Relaxed structures from a DFT study of the reaction RhCl(CO)2* → RhCl(CO)* + CO* on Si-terminated MnP-type RhSi(011) (axes b < a < c) precovered with 3.8 N(CH3)2 per nm²

They can include metastable forms and reference structures, such as a clean host or a free molecule. Learned potentials proposed many of the starting structures, and made any amorphous part.

A slab (C12H36N6Rh48Si48), relaxed in rev-vdW-DF2 with the first 48 atoms held:
150
Lattice="13.2151 0 0 -5.5688 11.9845 0 0 0 25" pbc="T T F"
Si 12.645 1.027 6
Si 5.431 1.414 6
Si 7.949 4.023 6
Si 0.735 4.41 6
Si 3.253 7.019 6
Si 9.255 7.406 6
Si -1.443 10.016 6
Si 4.559 10.403 6
Rh 10.353 0.718 6.726
Rh 1.421 2.201 6.726
Rh 5.657 3.714 6.726
Rh 9.94 5.197 6.726
Rh 0.961 6.71 6.726
Rh 5.244 8.194 6.726
Rh -3.735 9.707 6.726
Rh 0.548 11.19 6.726
Rh 3.475 0.243 6.992
Rh 7.711 1.756 6.992
Rh -1.221 3.239 6.992
Rh 3.015 4.752 6.992
Rh 7.298 6.235 6.992
Rh -1.681 7.748 6.992
Rh 2.602 9.231 6.992
Rh 6.838 10.744 6.992
Si 3.701 2.543 7.718
Si 9.702 2.93 7.718
Si -0.995 5.539 7.718
Si 5.006 5.926 7.718
Si 7.524 8.535 7.718
Si 0.31 8.922 7.718
Si 2.828 11.531 7.718
Si -4.386 11.918 7.718
Si 0.161 2.173 8.795
Si 6.162 2.559 8.795
Si 8.68 5.169 8.795
Si 1.466 5.556 8.795
Si 3.984 8.165 8.795
Si -3.23 8.552 8.795
Si -0.712 11.161 8.795
Si 5.289 11.548 8.795
Rh 6.848 0.35 9.521
Rh 11.084 1.863 9.521
Rh 2.152 3.346 9.521
Rh 6.388 4.859 9.521
Rh -2.544 6.343 9.521
Rh 1.692 7.856 9.521
Rh 5.975 9.339 9.521
Rh -3.004 10.852 9.521
Rh 4.24 1.395 9.722
Rh 8.43 2.931 9.709
Rh -0.459 4.391 9.709
Rh 3.734 5.924 9.718
Rh 8.053 7.382 9.71
Rh -0.954 8.92 9.723
Rh 3.361 10.375 9.723
Rh 7.562 11.921 9.714
Si 9.103 0.72 10.454
Si 1.949 1.091 10.46
Si 4.414 3.719 10.495
Si 10.449 4.071 10.457
Si -0.258 6.709 10.467
Si 5.76 7.065 10.462
Si 8.243 9.695 10.455
Si 1.077 10.063 10.501
Si 5.653 0.412 11.722
Si 11.632 0.794 11.701
Si 0.977 3.406 11.703
Si 6.946 3.805 11.717
Si 9.422 6.432 11.672
Si 2.255 6.8 11.717
Si 4.749 9.396 11.707
Si -2.395 9.755 11.68
Rh 3.296 0.148 12.201
Rh 7.708 1.578 12.182
Rh -1.38 3.147 12.172
Rh 7.12 6.153 12.188
Rh -1.688 7.53 12.202
Rh 6.812 10.55 12.172
Rh 3.034 4.567 12.252
Rh 2.42 9.159 12.262
Rh 0.672 1.126 12.404
Rh 4.993 2.596 12.444
Rh 0.312 5.58 12.425
Rh 4.523 7.129 12.425
Rh 4.106 11.6 12.407
Rh 9.219 4.117 12.451
Rh 8.8 8.607 12.454
Rh -0.177 10.115 12.455
Si -1.987 5.294 13.029
Si -4.186 10.926 13.024
Si 9.892 1.911 13.287
Si 2.719 2.31 13.269
Si 5.234 4.95 13.318
Si 0.515 7.922 13.285
Si 6.515 8.278 13.293
Si 1.845 11.344 13.32
H 7.149 1.759 14.811
H 1.011 3.889 14.91
H 7.514 5.622 14.858
H 4.219 8.368 14.92
H 5.038 11.696 14.882
N 10.269 1.788 14.984
N 2.302 2.228 14.968
N 5.544 4.899 15.034
H 2.546 6.805 14.953
N 0.575 7.543 14.994
N 6.302 8.609 14.992
N 1.632 11.647 15.025
H 3.481 0.513 15.27
H -1.45 8.053 15.255
H 8.332 9.063 15.302
H 10.05 3.846 15.351
H 3.628 4.195 15.506
H 1.622 9.614 15.535
C 10.623 0.532 15.619
C 6.983 0.986 15.579
C 1.298 3.07 15.588
C 6.837 5.201 15.618
C 1.728 6.978 15.667
C 5.021 8.506 15.661
C 2.745 1.131 15.805
H 0.383 2.492 15.827
C -0.613 7.617 15.822
C 10.283 2.917 15.891
C 7.392 8.985 15.87
H 5.944 1.091 15.952
H 7.307 4.286 16.032
C 4.576 4.429 16.004
C 1.503 10.593 16.011
H 1.899 0.476 16.099
H 11.643 0.582 16.05
H 1.47 6.007 16.13
H -0.922 6.611 16.173
H 4.805 9.43 16.233
H 9.919 0.281 16.438
H 7.668 1.175 16.428
H 11.273 3.032 16.375
H 6.734 5.93 16.445
H 4.993 7.655 16.371
H 7.194 9.961 16.356
H 1.675 3.51 16.533
H 4.932 3.515 16.52
H 2.098 7.642 16.475
H 0.509 10.623 16.501
H 3.213 1.512 16.734
H 9.53 2.791 16.694
H -0.432 8.244 16.717
H 7.539 8.232 16.668
H 4.394 5.2 16.778
H 2.269 10.703 16.804
